First-principles data

reaction AsH2(SiH3)(g) + e⁻ → AsH2⁻(g) + SiH3(g) | ωB97M-V//ωB97X-D3(BJ) (remark: not checked against measurements) | 0 K thermochemical limit for the reaction: 1.57 eV
reaction SiHCl(g) + e⁻ → SiCl⁺(g) + H(g) + 2e⁻ | CCSD(T)//ωB97X-D3(BJ) (remark: not checked against measurements) | 0 K thermochemical limit for the reaction: 10.40 eV
gas-phase ion-pair formation e⁻ + GaH(OiPr) → GaH⁻ + OiPr⁺ (rearranged) + e⁻ | PBE0-D3(BJ)//ωB97X-D3(BJ) (remark: not checked against measurements) | 0 K thermochemical limit for the reaction: 7.79 eV
the gas-phase dissociative electron attachment e⁻ + PbOF → PbF + O⁻ | ωB97M-V//ωB97X-D3(BJ) (remark: not checked against measurements) | 0 K thermochemical limit for the reaction: 1.22 eV
the gas-phase ion-pair formation e⁻ + ZnEt(OSiMe3) → Zn(OSiMe3)⁻ + C2H5⁺ + e⁻ | B2GP-PLYP-D3(BJ)//ωB97X-D3(BJ) (remark: not checked against measurements) | 0 K thermochemical limit for the reaction: 9.14 eV
gas-phase dissociative electron attachment e⁻ + Sb(vinyl)2 → Sb(vinyl) + C2H3⁻ | B2GP-PLYP-D3(BJ)//ωB97X-D3(BJ) (remark: not checked against measurements) | 0 K thermochemical limit for the reaction: 2.10 eV
the gas-phase ion-pair formation e⁻ + Hmmp → mmp⁺ (rearranged) + H⁻ + e⁻, parent molecule: 1-methoxy-2-methyl-2-propanol, mmp: 1-methoxy-2-methyl-2-propoxyl radical | CCSD(T)//ωB97X-D3(BJ) (remark: not checked against measurements) | 0 K thermochemical limit for the reaction: 9.40 eV
dissociative ionization of gaseous CoF by electron impact to give Co + F⁺ + 2 e⁻ | CCSD(T)//ωB97X-D3(BJ) (remark: not checked against measurements; a ground state's spin is unsure) | 0 K thermochemical limit for the reaction: 22.15 eV
gas-phase ion-pair formation e⁻ + InMe2(SMe) → InMe(SMe)⁺ + CH3⁻ + e⁻ | ωB97M-V//ωB97X-D3(BJ) (remark: not checked against measurements) | 0 K thermochemical limit for the reaction: 8.97 eV
reaction SF5(g) + e⁻ → SF4⁺(g) + F(g) + 2e⁻ | B2GP-PLYP-D3(BJ)//ωB97X-D3(BJ) (remark: not checked against measurements) | 0 K thermochemical limit for the reaction: 13.33 eV
the gas-phase dissociative electron attachment e⁻ + Ru(MeCp)H → Ru(MeCp)⁻ + H | r2SCAN-D4//ωB97X-D3(BJ) (remark: not checked against measurements; a ground state's spin is unsure) | 0 K thermochemical limit for the reaction: 2.64 eV
gas-phase ion-pair formation e⁻ + EtCp → C5H4⁻ (SMILES [C]1C=CC=C1) + C2H5⁺ + e⁻, parent molecule: ethylcyclopentadienyl radical | PBE0-D3(BJ)//ωB97X-D3(BJ) (remark: not checked against measurements) | 0 K thermochemical limit for the reaction: 10.83 eV
gas-phase dissociative ionization e⁻ + AsCl2(NEt2) → AsCl(NEt2) + Cl⁺ + 2 e⁻ | PBE0-D3(BJ)//ωB97X-D3(BJ) (remark: not checked against measurements) | 0 K thermochemical limit for the reaction: 16.28 eV
the gas-phase dissociative ionization e⁻ + FeF2(CO)2 → FeF(CO)2 + F⁺ + 2 e⁻ | PBE0-D3(BJ)//ωB97X-D3(BJ) (remark: not checked against measurements; a ground state's spin is unsure) | 0 K thermochemical limit for the reaction: 21.77 eV
gas-phase dissociative ionization e⁻ + InMe2(OMe) → InMe2 + OCH3⁺ (rearranged) + 2 e⁻ | r2SCAN-D4//ωB97X-D3(BJ) (remark: not checked against measurements) | 0 K thermochemical limit for the reaction: 10.59 eV
gas-phase negative ion formation via e⁻ + SeI2 → SeI⁻ + I | ωB97M-V//ωB97X-D3(BJ) (remark: not checked against measurements) | 0 K thermochemical limit for the reaction: -1.04 eV
gas-phase EI fragmentation pathway GeCl(NH2)3 + e⁻ → Ge(NH2)3 + Cl⁺ + 2e⁻ | B2GP-PLYP-D3(BJ)//ωB97X-D3(BJ) (remark: not checked against measurements) | 0 K thermochemical limit for the reaction: 17.13 eV
gas-phase dissociative ionization e⁻ + nBuOH → CH2CH2OH⁺ (rearranged) + C2H5 + 2 e⁻, parent molecule: 1-butanol | CCSD(T)//ωB97X-D3(BJ) | 0 K thermochemical limit for the reaction: 10.16 eV
gas-phase dissociative electron attachment e⁻ + SiEt(OMe)2 → Si(OMe)2 + C2H5⁻ | B2GP-PLYP-D3(BJ)//ωB97X-D3(BJ) (remark: not checked against measurements) | 0 K thermochemical limit for the reaction: 1.84 eV
the gas-phase dissociative electron attachment e⁻ + NbOBr2 → NbBr2⁻ + O | ωB97M-V//ωB97X-D3(BJ) (remark: not checked against measurements; a ground state's spin is unsure) | 0 K thermochemical limit for the reaction: 5.58 eV
the gas-phase dissociative ionization e⁻ + SiH(NMe2)2 → Si(NMe2)2⁺ + H + 2 e⁻ | r2SCAN-D4//ωB97X-D3(BJ) (remark: not checked against measurements) | 0 K thermochemical limit for the reaction: 9.28 eV
gas-phase EI fragmentation pathway BBr3 + e⁻ → BBr2 + Br⁺ + 2e⁻ | r2SCAN-D4//ωB97X-D3(BJ) (remark: not checked against measurements) | 0 K thermochemical limit for the reaction: 15.93 eV
gas-phase reaction e + SeH(NCO) → NCO⁺ + SeH + 2e | ωB97M-V//ωB97X-D3(BJ) (remark: not checked against measurements) | 0 K thermochemical limit for the reaction: 14.10 eV
gas-phase dissociative electron attachment e⁻ + P(vinyl) → P + C2H3⁻ | ωB97M-V//ωB97X-D3(BJ) (remark: not checked against measurements) | 0 K thermochemical limit for the reaction: 3.06 eV
e + NbF5(OH2) → H2O + NbF5+ + 2e (dissociative ionization, gas phase) | ωB97M-V//ωB97X-D3(BJ) (remark: not checked against measurements) | 0 K thermochemical limit for the reaction: 14.03 eV
the gas-phase dissociative electron attachment e⁻ + RhS2 → RhS⁻ + S | PBE0-D3(BJ)//ωB97X-D3(BJ) (remark: not checked against measurements; a ground state's spin is unsure; a species has a lower, rearranged form) | 0 K thermochemical limit for the reaction: 1.56 eV
gas-phase dissociative electron attachment e⁻ + Ta(NtBu)(OH) → Ta(NtBu)⁻ + OH | B2GP-PLYP-D3(BJ)//ωB97X-D3(BJ) (remark: not checked against measurements; spin-contaminated) | 0 K thermochemical limit for the reaction: 4.84 eV
formation of the SF3⁺/F⁻ ion pair in electron collisions with free SF4 molecules | ωB97M-V//ωB97X-D3(BJ) (remark: not checked against measurements) | 0 K thermochemical limit for the reaction: 8.99 eV
gas-phase dissociative electron attachment e⁻ + InMe(PH3) → In(PH3) + CH3⁻ | PBE0-D3(BJ)//ωB97X-D3(BJ) (remark: not checked against measurements) | 0 K thermochemical limit for the reaction: 2.22 eV
the gas-phase dissociative electron attachment e⁻ + CH2=CF → C2HF + H⁻, parent molecule: 1-fluorovinyl radical | PBE0-D3(BJ)//ωB97X-D3(BJ) (remark: not checked against measurements) | 0 K thermochemical limit for the reaction: 1.74 eV
formation of the SiF2I⁺/F⁻ ion pair in electron collisions with free SiF3I molecules | B2GP-PLYP-D3(BJ)//ωB97X-D3(BJ) (remark: not checked against measurements) | 0 K thermochemical limit for the reaction: 11.39 eV
gas-phase ion-pair formation e⁻ + RhH(chd) → Rh(chd)⁺ + H⁻ + e⁻, chd: 1,3-cyclohexadiene | r2SCAN-D4//ωB97X-D3(BJ) (remark: not checked against measurements) | 0 K thermochemical limit for the reaction: 8.15 eV